Simulation summary

DFT-r2SCAN predicts that an O atom (of a hydroxyl; neighbours Ga at 1.85 Å (which has 4 O), In at 2.40 Å (5 O), In at 2.46 Å (5 O); H at 1.009 Å; 1.01 Å from the defect) at interstitial H (charge -1; as a hydroxyl; nearest metals Ga at 2.4 Å, Zn at 2.5 Å, In at 2.5 Å, Zn at 3.0 Å and In at 3.0 Å) in low-density amorphous InGaZnO4 (4.75 g/cm³) (remark: not checked against measurements; a learned potential made the glass; it may ionize in a larger cell; metals trap two of the electrons, and in HSE06 such forms are almost never as stable as charge +1; without the cell's charged background, about 0.2 eV higher per unit of positive charge; with the core hole its sign may differ) has an O 1s binding energy shift without final-state effects, relative to the O average in the defect-free film of 0.83 eV and an initial-state chemical shift of the O 1s XPS binding energy from the same atom's defect-free value of 0.68 eV.
transition-state theory on rev-vdW-DF2//r2SCAN+rVV10 (no better than guessing on published processes) gives the initial uptake of tetraisopropoxohafnium with no inhibitor on bare W(110) surface relative to amorphous SiO2 with 4.1 OH nm⁻² (precursor supplied at 10 Pa) (remark: this method missed its lab check on sticking probabilities; first steps on ideal surfaces, not a film's selectivity; one patch of a glass that a learned potential made; the slab has a lower form; this approach missed its lab check on selectivity; uptake on W(110) may be too high) a log10 of the ratio of the uptake rate on W(110) to that on SiO2 at 150 °C of 0.0, a log10 of the ratio of the uptake rate on W(110) to that on SiO2 at 250 °C of 0.0 and a log10 of the ratio of the uptake rate on W(110) to that on SiO2 at 350 °C of 0.2.
DFT-r2SCAN gives Ti_Hf near the a-HfO2/a-SiO2 interface (0.4 Å into the amorphous HfO2 from interface 2, at a site bonded to 7 O, Fermi level at the VBM of amorphous HfO2, against hcp Ti and hcp Hf) (remark: one site in one model; not checked against measurements) a formation energy of the defect with charge q = 0 of 1.68 eV and a formation energy of the defect with charge q = -2 of 8.30 eV.
transition-state theory on r2SCAN+rVV10 gives TiCl4 adsorbed on a full inhibitor layer of acetylacetone (enol) (bound by Hacac → C5H7O2* + ½ H2; 2.5 per nm²), less one molecule per cell, on clean (0001) surface of ruthenium (1.57 nm² supercell, gas pressure 10 Pa) (remark: not checked against measurements; with estimated vibrations) a log10 θeq of the intact molecule at 250 °C, neglecting reactions of -0.3.
r2SCAN+rVV10 predicts that As on Cd's site in wurtzite CdS [P63mc] has a number of unpaired electrons in the +3 charge state of 0.0, a number of unpaired electrons in the +2 charge state of 1, a number of unpaired electrons in the +1 charge state of 0.0, a number of unpaired electrons in the 0 charge state of 1, an As site-projected magnetic moment inside the PAW augmentation sphere, defect charge +2 of 0.09 Bohr magnetons and an As site-projected magnetic moment inside the PAW augmentation sphere, defect charge 0 of 0.36 Bohr magnetons.
HSE06+D3(BJ)//r2SCAN+rVV10 gives a 6-atom molybdenum nucleus on the surface of monolayer MoTe2 (unreacted with the surface) (remark: the same calculation in r2SCAN+rVV10 missed its lab check; rests on an intact structure that is metastable against reacting with the surface; the program warned about an electronic state) an energy of the heaped or upright form less the flat-lying form of -1.31 eV.
HSE06 (partly with r2SCAN force constants) + T-matrix and Boltzmann transport gives Hf on B's site in BN [F-43m] (charge +1, no free-carrier scattering, 1e20 defects/cm³, 300 K, relaxation-time approximation) (remark: the same calculation in r2SCAN missed its lab check on dopants that give free carriers; the defect's scattering is probably a little low; from a small supercell, whose images affect the defect strongly) a frequency below which phonons carry 50% of the heat of 13 THz and a phonon MFP at 50% thermal conductivity accumulation of 69 nm.
r2SCAN+rVV10 predicts that SiF4 at the θ-TaN(0001) surface, fully NH-terminated on the next N sites (molecularly adsorbed at 1.12 per nm²) (remark: not checked against measurements; an idealized termination) has an electronic adsorption energy ΔE_ads, exothermic negative of -0.27 eV.
HSE06 on r2SCAN geometries gives an In atom (bonded to 5 O; 3.08 Å from the defect) at an O vacancy (charge +2; the missing O was bonded to 3 In; nearest metals In at 1.7 Å, In at 2.3 Å, In at 2.4 Å, In at 3.1 Å and In at 3.3 Å) in In-Ga-Zn oxide (amorphous, 10:1:1 metal atomic ratio) (remark: such values missed their lab check, which had only other elements; a learned potential made the glass; includes a lasting rearrangement of the glass) a C_Q(¹¹⁵In) of 294 MHz.
r2SCAN+rVV10 predicts that a Si atom (in C3H9O3Si; bonded to 3 O, and to O of the surface) of the adsorbed product of the step O-H* + SiPh(OMe)3 → O-Si(OMe)3* + C6H6 on a-SiO2 with OH coverage of 4.1 nm⁻² (0.69 nm⁻² coverage) (remark: one small patch, and a learned potential made the glass; the surface is metastable, as it has a lower form; the product may have lower forms) has a minimum bond distance r_min(Si–O) of 1.61 Å, a longest Si-O bond distance of 1.64 Å, a Si–O bond length to the surface of 1.62 Å and a vertical distance above the highest heavy atom of the adsorbate-free surface of 0.2 Å.
scalar-relativistic r2SCAN gives the isolated neutral O–Pt diatomic system (unrestricted formalism, lowest electronic state obtained) a net number of unpaired spins at a separation of 0.5 Å of 2, a net number of unpaired spins at a separation of 0.6 Å of 2, a net number of unpaired spins at a separation of 0.7 Å of 2, a net number of unpaired spins at a separation of 0.8 Å of 2, a net number of unpaired spins at a separation of 0.9 Å of 2 and a net number of unpaired spins at a separation of 1 Å of 2.
r2SCAN+rVV10 predicts that MoF6 adsorbed on amorphous HfO2 bearing 6.7 fluorine atoms per square nanometer (1.19 nm² periodic slab model) (remark: not checked against measurements; includes a rearrangement of the surface; one patch of a glass that a learned potential made; the slab has a lower form) has a molecular adsorption energy (negative if bound) of -1.72 eV.
DFT-HSE06 gives a vacancy of P next to interstitial H in zinc-blende GaP [F-43m] (in its lowest form at each charge) (remark: not checked against measurements) a (2+/0) charge transition level above the VBM of 0.87 eV, a pressure coefficient of the energy separation from the VBM up to the (+2/0) level of -72 meV/GPa and a shift per unit pressure of the (+2/0) trap depth measured from the conduction band edge, EC − ET of 52 meV/GPa.
rev-vdW-DF2 on r2SCAN+rVV10 geometries predicts that one Ta atom on unsupported 1T-PtSe2 monolayer with one missing Pt atom (remark: the same calculation in r2SCAN+rVV10 missed its lab check; may not be converged; the atom pulls one of the sheet's from its place) has a saddle-point energy for permeation relative to the free atom of -8.13 eV.
r2SCAN-D4//PBE0-D3(BJ) predicts that the gas-phase reaction Ir(hfac)3 + H2O → Ir(OH)(hfac)2 + Hhfac (hfac: hexafluoroacetylacetonato) (remark: not checked against measurements) has a molar enthalpy of reaction, Δ_rH_m, at 298 K of 183.9 kJ mol⁻¹.
harmonic transition-state theory on r2SCAN+rVV10//rev-vdW-DF2 gives ligand detachment from adsorbed Rh(cyclo[CCHCHCHCH])(cod) to form Rh(cod)* and cyclo[CCHCHCHCH]* on Rh(111) (cod: 1,5-cyclooctadiene) (remark: the same calculation in rev-vdW-DF2 missed its lab check on barriers; the slab's lower magnetic state isn't used) a lg(k_fwd/s⁻¹) at 200 °C of 5.5, a lg(k_fwd/s⁻¹) at 300 °C of 6.8, a lg(k_fwd/s⁻¹) at 400 °C of 7.7 and a log10 of the site-normalized backward rate constant in s⁻¹ at unit coverages, 300 °C of 10.8.
r2SCAN+rVV10 predicts that the reaction MoO2Cl2 → MoO2Cl* + Cl* at a full inhibitor layer of (dimethylamino)trimethylsilane (bound by SiMe3(NMe2) → SiC5H14N* + ½ H2; 1.8 per nm²) on clean (111) surface of platinum (1.67 nm² periodic slab model) has an interatomic distance between the reacting molybdenum and chlorine atoms at the transition state of 3.42 Å, an interatomic distance between the reacting molybdenum and platinum atoms at the transition state of 2.48 Å and an interatomic distance between the reacting chlorine and platinum atoms at the transition state of 2.54 Å.
r2SCAN+rVV10 gives coherently strained Os on Ru(0001) (film thickness of 2 monolayers) a WF of 5.42 eV, a shortest distance between the first layer and substrate Ru atoms of 2.65 Å, a q_Bader per atom (first layer) of 0.06 e, a surface-layer spin moment per atom, magnitude, from Hirshfeld analysis of 0.00 Bohr magnetons and a first moment of the top layer's d-projected DOS relative to EF of -1.84 eV.
ωB97M-V/SMD//B3LYP-D4 with no outer waters gives the aqueous conversion of [MoF3(OH)(H2O)2] (distorted octahedral, triplet) to [MoF3(OH)(H2O)] (trigonal bipyramidal, triplet) (balancing H2O in the liquid state) (remark: not checked against measurements) a standard Gibbs energy change at 25 °C of 25.4 kJ mol⁻¹.
r2SCAN+rVV10 gives anion-substituted WZ ZnO ([S] = 2.08% of anions) (Zn48O47S supercell, cell relaxed to zero stress, no domain walls) (remark: this method missed its lab check) a piezoelectric coefficient d33 of 12.4 pm/V, a piezoelectric coefficient d31 of -6.2 pm/V, a piezoelectric coefficient d15 of -14.3 pm/V and a substrate-clamped piezoelectric response d33,f along c of 5.91 pm/V.
ωB97M-V/SMD//B3LYP-D4 predicts that the breaking of the silicon-silicon bond in SiH2(OH)-SiF3 (a molecular model of silicon) by HF under aqueous conditions (associative pathway, 3 additional explicit waters, etchant concentration 1 mol/L) (remark: this method missed its lab check) has a ΔE_elec of the reactant complex vs. separated reactants of -31.1 kJ mol⁻¹, an electronic energy of the first transition state (Si–F bond formation with 2 hydrogen transfers) with respect to the isolated reactants of -26.7 kJ mol⁻¹, a ΔEel (separated reactants → INT1 adduct) of -45.1 kJ mol⁻¹, a relative electronic energy of TS2 (Si–Si scission, separated reactants = 0) of -32.0 kJ mol⁻¹, an electronic energy change from the isolated reactants to the second intermediate (bond cleaved, center bearing a new group) of -44.9 kJ mol⁻¹ and an electronic energy of the third transition state relative to the separated reactants (Si-O forms and H transfer) of -26.3 kJ/mol.
r2SCAN-D4//ωB97X-D3(BJ) gives the electron-induced fragmentation of a free B(SiH3) molecule into a singly charged boron cation, neutral SiH3 and 2 outgoing electrons (remark: not checked against measurements; a structure keeps a stray imaginary mode) a thermochemical threshold Eth(0 K) of 11.27 eV.
LAK on r2SCAN geometries gives a Ga atom (bonded to 5 O; 3.49 Å from the defect) at an O vacancy (charge 0; the missing O was bonded to 1 In and 2 Ga; nearest metals In at 1.4 Å, Ga at 2.0 Å, Ga at 2.5 Å, Zn at 3.5 Å and Ga at 3.5 Å) in In-Ga-Zn oxide (amorphous, 2:3:1 metal atomic ratio) (remark: such values missed their lab check; a learned potential made the glass) a NQCC C_Q for Ga-71 of -21.0 MHz.
LAK on r2SCAN geometries gives an O atom (bonded to 1 In and 2 Zn; 3.24 Å from the defect) at an O vacancy holding one H (charge -1; as H on metal; the missing O was bonded to 1 In and 3 Zn; nearest metals Zn at 2.0 Å, Zn at 2.1 Å, Zn at 2.4 Å, In at 2.5 Å and Zn at 3.1 Å) in a-InZnO (In:Zn = 1:3) (remark: such values missed their lab check; a learned potential made the glass; it may ionize in a larger cell; metals trap two of the electrons, and in HSE06 such forms are almost never as stable as charge +1; includes a lasting rearrangement of the glass) a ¹⁷O quadrupole coupling constant (C_Q) of 3.88 MHz.